Q: What does transition-state theory on rev-vdW-DF2//r2SCAN+rVV10 give for the etch step *RuO2 + *Cl → RuO2Cl(g) (the Ru is an adatom, and takes Cl from the terrace) on Ru(10-10) + 6.5 Cl nm⁻² (terrace) (simulation cell with a 0.92 nm² cross-section parallel to the surface) (remark: not checked against measurements; its electronic state is in doubt; r2SCAN+rVV10's magnetism here may be an artefact; the products lie above the transition state)?
A: The log10 of the rate constant of crossing the barrier in s⁻¹ (25 °C) is 5.2, the log10 of the rate constant of crossing the barrier in s⁻¹ (250 °C) is 8.4 and the log10 of the rate constant of crossing the barrier in s⁻¹ (600 °C) is 10.1.

Task: estimate the transition-state theory on ωB97M-V//r2SCAN+rVV10 result for the reaction Hf-O-H* + ZrCl4 → Hf-O-ZrCl3* + HCl (next cycle's ligand exchange; following O-H* + HfCl4 → O-HfCl3* + HCl and then O-HfCl3* + H2O → O-HfCl2(OH)* + HCl and then O-HfCl2(OH)* + H2O → O-HfCl(OH)2* + HCl and then O-HfCl(OH)2* + H2O → O-Hf(OH)3* + HCl; the grafted Hf is bonded to one O and one OH of the surface) on SiO2(101) surface (α-cristobalite) bearing 4.9 OH/nm² as single silanols (cell cross-section 1.63 nm² parallel to the surface) (remark: r2SCAN+rVV10 missed its lab check on barriers; a lower path may exist; the products lie above the transition state).
Answer: log10 of the rate constant of crossing the barrier in s⁻¹ (from the adsorbed state, 100 °C) -3.5, log10 of the rate constant of crossing the barrier in s⁻¹ (from the adsorbed state, 200 °C) 0.0, log10 of the rate constant of crossing the barrier in s⁻¹ (from the adsorbed state, 300 °C) 2.2 and log10 of the rate constant of crossing the barrier in s⁻¹ (from the adsorbed state, 400 °C) 3.8

Q: What does transition-state theory on HSE06-D3(BJ)//r2SCAN+rVV10 give for the reaction O-H* + WF6 → O-WF5* + HF (first ligand exchange) on hydroxylated β-Ga2O3 substrate, (010) face, OH site density 5.8 nm^-2 (terminal) and 5.8 nm^-2 (bridging) (cell cross-section 1.37 nm² parallel to the surface) (remark: r2SCAN+rVV10 missed its lab check on barriers; a higher saddle may lie on the way; a lower path may exist; a more strongly bound state lies off this path)?
A: The log10 of the rate constant of crossing the barrier in s⁻¹ (from the adsorbed state, 100 °C) is 6.0, the log10 of the rate constant of crossing the barrier in s⁻¹ (from the adsorbed state, 200 °C) is 7.3, the log10 of the rate constant of crossing the barrier in s⁻¹ (from the adsorbed state, 300 °C) is 8.2 and the log10 of the rate constant of crossing the barrier in s⁻¹ (from the adsorbed state, 400 °C) is 8.8.

Task: estimate the transition-state theory on HSE06-D3(BJ)//r2SCAN+rVV10 result for the etch step (*Si)3SiBr + H2O(g) → (*Si)2SiBr(OH) + *SiH (H2O breaking the Si-Si back bond) on Si(111), with one Br on each top Si atom (1.15 nm² cell) (remark: r2SCAN+rVV10 missed its lab check on barriers; a higher saddle may lie on the way).
Answer: log10 of the rate constant of crossing the barrier in s⁻¹ (from the adsorbed state, 25 °C) -37.7

Task: estimate the transition-state theory on ωB97M-V//r2SCAN+rVV10 result for the reaction O-SiMe3* + [AlMe2(OiPr)]2 → O-Al2Me3(OiPr)2* + SiMe4 (inhibitor's displacement; following O-H* + SiMe3(NMe2) → O-SiMe3* + HNMe2; the grafted Si is bonded to one O of the surface) on hydroxylated (0001) surface of α-Al2O3 with a bridging OH density of 15.3 nm⁻² (cell cross-section 1.37 nm² parallel to the surface) (remark: not checked against measurements).
Answer: log10 of the rate constant of crossing the barrier in s⁻¹ (from the adsorbed state, 100 °C) -42.0, log10 of the rate constant of crossing the barrier in s⁻¹ (from the adsorbed state, 200 °C) -30.5, log10 of the rate constant of crossing the barrier in s⁻¹ (from the adsorbed state, 300 °C) -23.0 and log10 of the rate constant of crossing the barrier in s⁻¹ (from the adsorbed state, 400 °C) -17.7

Task: estimate the transition-state theory on r2SCAN+rVV10 result for the etch step (*N)2(*NH)SiH + HF(g) → (*N)2(*NH)SiF + H2(g) (HF replacing H) on β-Si3N4(0001) with 6.0 NH2 and 6.0 NH per nm² (1.50 nm² cell) (remark: this method missed its lab check on barriers).
Answer: log10 of the rate constant of crossing the barrier in s⁻¹ (from the adsorbed state, 25 °C) -16.9, log10 of the rate constant of crossing the barrier in s⁻¹ (from the adsorbed state, 250 °C) -4.0 and log10 of the rate constant of crossing the barrier in s⁻¹ (from the adsorbed state, 600 °C) 2.9

Q: What does transition-state theory on HSE06-D3(BJ)//r2SCAN+rVV10 give for the ligand transfer F* + Zn(CH3)2 → CH3* + ZnF(CH3), which hands CH3 to a top Zn atom (originally bonded to 5 F) on (110) surface of ZnF2 (simulation cell with a 1.65 nm² cross-section parallel to the surface) (remark: r2SCAN+rVV10 missed its lab check on barriers; the products lie above the transition state)?
A: The log10 of the rate constant of crossing the barrier in s⁻¹ (from the adsorbed state, 150 °C) is 9.9, the log10 of the rate constant of crossing the barrier in s⁻¹ (from the adsorbed state, 250 °C) is 10.3 and the log10 of the rate constant of crossing the barrier in s⁻¹ (from the adsorbed state, 350 °C) is 10.6.

Task: estimate the transition-state theory on HSE06-D3(BJ)//r2SCAN+rVV10 result for the reaction Ga(C2H5)3(g) → Ga(C2H5)2* + C2H5* (dissociative adsorption) at two atoms of one trimer (bare As and bare As) on GaAs (111)B (clean, 2x2 reconstruction) (cell cross-section 1.66 nm² parallel to the surface) (remark: r2SCAN+rVV10 missed its lab check on barriers).
Answer: log10 of the rate constant of crossing the barrier in s⁻¹ (from the adsorbed state, 400 °C) 1.7, log10 of the rate constant of crossing the barrier in s⁻¹ (from the adsorbed state, 550 °C) 3.7 and log10 of the rate constant of crossing the barrier in s⁻¹ (from the adsorbed state, 700 °C) 5.0

Q: What does transition-state theory on r2SCAN+rVV10 give for the reaction Ge2H5* + H* → GeH2* + GeH4(g) (elimination from an adsorbed fragment; the group's GeH3 leaves with the other site's H, and its Ge atom bonds to that site) at the two atoms of one dimer (Ge-Ge2H5 and Ge-H) on otherwise H-covered Si(001)-2×1 (2.36 nm² cell) (remark: not checked against measurements)?
A: The log10 of the rate constant of crossing the barrier in s⁻¹ (400 °C) is -2.9, the log10 of the rate constant of crossing the barrier in s⁻¹ (600 °C) is 1.1, the log10 of the rate constant of crossing the barrier in s⁻¹ (800 °C) is 3.6 and the log10 of the rate constant of crossing the barrier in s⁻¹ (1000 °C) is 5.4.

Task: estimate the transition-state theory on HSE06-D3(BJ)//r2SCAN+rVV10 result for the reaction Ga(C2H5)3(g) → Ga(C2H5)2* + C2H5* (dissociative adsorption) at two atoms of one trimer (bare As and bare As) on InAs (111)B (clean, 2x2 reconstruction) (cell cross-section 1.92 nm² parallel to the surface) (remark: r2SCAN+rVV10 missed its lab check on barriers).
Answer: log10 of the rate constant of crossing the barrier in s⁻¹ (from the adsorbed state, 400 °C) 0.4, log10 of the rate constant of crossing the barrier in s⁻¹ (from the adsorbed state, 550 °C) 2.6 and log10 of the rate constant of crossing the barrier in s⁻¹ (from the adsorbed state, 700 °C) 4.1

Q: What does transition-state theory on rev-vdW-DF2//r2SCAN+rVV10 give for the reaction H2S → SH* + H* (dissociative adsorption) on bare InP(110) (1.47 nm² cell) (remark: r2SCAN+rVV10 missed its lab check on barriers)?
A: The log10 of the rate constant of crossing the barrier in s⁻¹ (from the adsorbed state, 300 °C) is 6.2 and the log10 of the rate constant of crossing the barrier in s⁻¹ (from the adsorbed state, 400 °C) is 7.2.

Task: estimate the transition-state theory on r2SCAN+rVV10 result for the reaction Te(C2H5)2(g) → TeC2H5* + C2H5* (dissociative adsorption; TeC2H5 goes to the Ga atom and C2H5 to the P atom) at two bonded surface atoms (bare Ga and bare P) on clean GaP(110) (1.25 nm² cell) (remark: this method missed its lab check on barriers).
Answer: log10 of the rate constant of crossing the barrier in s⁻¹ (from the adsorbed state, 400 °C) -0.2, log10 of the rate constant of crossing the barrier in s⁻¹ (from the adsorbed state, 550 °C) 2.4 and log10 of the rate constant of crossing the barrier in s⁻¹ (from the adsorbed state, 700 °C) 4.1

Q: What does transition-state theory on r2SCAN+rVV10 give for the reaction Ge-H* + InMe3 → Ge-Me* + InHMe2 (ligand's swap with surface hydrogen) on 2×1-reconstructed Ge(100) with each dimer atom terminated by one H (cell cross-section 1.28 nm² parallel to the surface) (remark: not checked against measurements)?
A: The log10 of the rate constant of crossing the barrier in s⁻¹ (from the adsorbed state, 300 °C) is 1.8 and the log10 of the rate constant of crossing the barrier in s⁻¹ (from the adsorbed state, 400 °C) is 3.4.

Q: What does transition-state theory on rev-vdW-DF2//r2SCAN+rVV10 give for the reaction N-H* + AlMe3 → N-AlMe2* + CH4 (first ligand exchange) on GaN (10-10) facet with one Ga–NH2 bond per top Ga and one N–H bond per top N (calculated in a cell of 0.99 square nanometers) (remark: r2SCAN+rVV10 missed its lab check on barriers)?
A: The log10 of the rate constant of crossing the barrier in s⁻¹ (from the adsorbed state, 100 °C) is -0.7, the log10 of the rate constant of crossing the barrier in s⁻¹ (from the adsorbed state, 200 °C) is 2.1, the log10 of the rate constant of crossing the barrier in s⁻¹ (from the adsorbed state, 300 °C) is 3.9 and the log10 of the rate constant of crossing the barrier in s⁻¹ (from the adsorbed state, 400 °C) is 5.2.

Task: estimate the transition-state theory on HSE06-D3(BJ)//r2SCAN+rVV10 result for the ligand transfer F* + Ga(NMe2)3 → NMe2* + GaF(NMe2)2, which hands NMe2 to a top Zr atom (originally bonded to 6 F) on beta-ZrF4 (100) (simulation cell with a 1.54 nm² cross-section parallel to the surface) (remark: r2SCAN+rVV10 missed its lab check on barriers; a lower path may exist; the products lie above the transition state).
Answer: log10 of the rate constant of crossing the barrier in s⁻¹ (from the adsorbed state, 150 °C) 4.9, log10 of the rate constant of crossing the barrier in s⁻¹ (from the adsorbed state, 250 °C) 6.4 and log10 of the rate constant of crossing the barrier in s⁻¹ (from the adsorbed state, 350 °C) 7.4

Q: What does transition-state theory on HSE06-D3(BJ)//r2SCAN+rVV10 give for the ligand transfer O* + Hacnac → O-H* + acnac* (acnac = 4-iminopent-2-en-2-olate), which hands acnac to a top Mg atom (originally bonded to 5 O) on clean (100) surface of MgO (simulation cell with a 1.41 nm² cross-section parallel to the surface) (remark: not checked against measurements; the ligand ends on another atom)?
A: The log10 of the rate constant of crossing the barrier in s⁻¹ (from the adsorbed state, 150 °C) is 10.0, the log10 of the rate constant of crossing the barrier in s⁻¹ (from the adsorbed state, 250 °C) is 10.6 and the log10 of the rate constant of crossing the barrier in s⁻¹ (from the adsorbed state, 350 °C) is 10.9.

Q: What does transition-state theory on rev-vdW-DF2//r2SCAN+rVV10 give for the reaction CH3* + H* → CH4(g) (recombinative desorption) at two bonded surface atoms (Ga-CH3 and N-H) on clean GaN(10-10) but for one Mg atom in the closest like top site not directly bonded to the site (cell cross-section 1.32 nm² parallel to the surface) (remark: r2SCAN+rVV10 missed its lab check on barriers)?
A: The log10 of the rate constant of crossing the barrier in s⁻¹ (700 °C) is 2.2, the log10 of the rate constant of crossing the barrier in s⁻¹ (900 °C) is 4.1 and the log10 of the rate constant of crossing the barrier in s⁻¹ (1100 °C) is 5.5.

Task: estimate the transition-state theory on HSE06-D3(BJ)//r2SCAN+rVV10 result for the reaction GaCl3(g) → GaCl2* + Cl* (dissociative adsorption; GaCl2 goes to the Sb atom and Cl to the In atom) at two bonded surface atoms (bare In and bare Sb) on clean (110) surface of InSb (cell cross-section 1.80 nm² parallel to the surface) (remark: r2SCAN+rVV10 missed its lab check on barriers).
Answer: log10 of the rate constant of crossing the barrier in s⁻¹ (from the adsorbed state, 300 °C) 5.4, log10 of the rate constant of crossing the barrier in s⁻¹ (from the adsorbed state, 400 °C) 6.5 and log10 of the rate constant of crossing the barrier in s⁻¹ (from the adsorbed state, 500 °C) 7.3

Q: What does transition-state theory on r2SCAN+rVV10 give for the reaction InMe2* → InMe* + Me* (further dissociation; following InMe3 → InMe2* + Me*; the grafted In is bonded to two O of the surface) on bare monoclinic HfO2(-111) (calculated in a cell of 1.31 square nanometers) (remark: not checked against measurements)?
A: The log10 of the rate constant of crossing the barrier in s⁻¹ (100 °C) is -2.8, the log10 of the rate constant of crossing the barrier in s⁻¹ (200 °C) is 0.2, the log10 of the rate constant of crossing the barrier in s⁻¹ (300 °C) is 2.2 and the log10 of the rate constant of crossing the barrier in s⁻¹ (400 °C) is 3.7.

Q: What does transition-state theory on r2SCAN+rVV10 give for the etch step *RuCl + *Cl → RuCl2(g) (the Ru is an adatom, and takes Cl from the terrace) on RuAl(110), terrace coverage 4.0 Cl/nm² (simulation cell with a 1.00 nm² cross-section parallel to the surface) (remark: not checked against measurements; its electronic state is in doubt; r2SCAN+rVV10's magnetism here may be an artefact; the products lie above the transition state)?
A: The log10 of the rate constant of crossing the barrier in s⁻¹ (25 °C) is 1.0, the log10 of the rate constant of crossing the barrier in s⁻¹ (250 °C) is 6.3 and the log10 of the rate constant of crossing the barrier in s⁻¹ (600 °C) is 9.2.

Task: estimate the transition-state theory on ωB97M-V//r2SCAN+rVV10 result for the reaction O-AlMe(OiPr)* + H2O → O-Al(OH)(OiPr)* + CH4 (co-reactant's ligand exchange; following O-H* + AlMe2(OiPr) → O-AlMe(OiPr)* + CH4; the grafted Al is bonded to one O and one OH of the surface) on hydroxyl-terminated hexagonal La2O3(0001) with a surface OH density of 10.0 nm⁻² (cell cross-section 1.20 nm² parallel to the surface) (remark: r2SCAN+rVV10 missed its lab check on barriers).
Answer: log10 of the rate constant of crossing the barrier in s⁻¹ (from the adsorbed state, 300 °C) 1.9 and log10 of the rate constant of crossing the barrier in s⁻¹ (from the adsorbed state, 400 °C) 3.5

Q: What does transition-state theory on rev-vdW-DF2//r2SCAN+rVV10 give for the ligand transfer F* + TiCl4 → Cl* + TiFCl3, which hands Cl to a top La atom (originally bonded to 9 F; already with 2 Cl in place of as many F) on (0001) surface of LaF3 (simulation cell with a 1.33 nm² cross-section parallel to the surface) (remark: r2SCAN+rVV10 missed its lab check on barriers; a higher saddle may lie on the way; other bonds change too; the products lie above the transition state)?
A: The log10 of the rate constant of crossing the barrier in s⁻¹ (from the adsorbed state, 150 °C) is 10.3, the log10 of the rate constant of crossing the barrier in s⁻¹ (from the adsorbed state, 250 °C) is 10.8 and the log10 of the rate constant of crossing the barrier in s⁻¹ (from the adsorbed state, 350 °C) is 11.2.

Task: estimate the transition-state theory on HSE06-D3(BJ)//r2SCAN+rVV10 result for the reaction Se (adatom) + Si (top layer) → Se (top layer) + Si (adatom) (an adatom's exchange into the top layer) on bare Si0.75Ge0.25(001)-2×1 surface, epitaxially strained to silicon (−1.0%) (cell cross-section 2.36 nm² parallel to the surface) (remark: not checked against measurements; a bare dimer is flat rather than buckled in some state; one random arrangement of the alloy).
Answer: log10 of the rate constant of crossing the barrier in s⁻¹ (400 °C) 1.0, log10 of the rate constant of crossing the barrier in s⁻¹ (600 °C) 3.7, log10 of the rate constant of crossing the barrier in s⁻¹ (800 °C) 5.5 and log10 of the rate constant of crossing the barrier in s⁻¹ (1000 °C) 6.6

Q: What does transition-state theory on r2SCAN+rVV10 give for the reaction Ta(NMe2)5 → Ta(NMe2)4* + NMe2* (dissociative adsorption) on bare Cu(111) (0.88 nm² cell) (remark: this method missed its lab check on barriers; crowded by its periodic images)?
A: The log10 of the rate constant of crossing the barrier in s⁻¹ (from the adsorbed state, 100 °C) is -3.3, the log10 of the rate constant of crossing the barrier in s⁻¹ (from the adsorbed state, 200 °C) is 0.2, the log10 of the rate constant of crossing the barrier in s⁻¹ (from the adsorbed state, 300 °C) is 2.4 and the log10 of the rate constant of crossing the barrier in s⁻¹ (from the adsorbed state, 400 °C) is 4.0.